First-principles data

- interstitial O near the interface of amorphous HfO2 on amorphous Al2O3, 5.1 Å into the amorphous Al2O3 from interface 2, bonded to 2 O at charge +2, bonded to 3 Al at charge -2: TASK (remark: one site in one model; the glass itself may hold the carrier; includes a wider rearrangement of the stack; the defect moves or rebonds away from this site; not converged with the cell's size; the same calculation in HSE06 missed its lab check) trap energy E_T − E_V for the 0/-2 transition, with respect to the a-HfO2 valence band 0.66 eV
- an O vacancy with added N near the interface of amorphous HfO2 on amorphous SiO2, 0.3 Å into the amorphous HfO2 from interface 1: TASK (remark: one site in one model; the glass itself may hold the carrier; the same calculation in HSE06 missed its lab check) trap energy E_T − E_V for the +2/+1 transition, with respect to the a-HfO2 valence band 0.26 eV, trap energy E_T − E_V for the +1/-1 transition, with respect to the a-HfO2 valence band 0.89 eV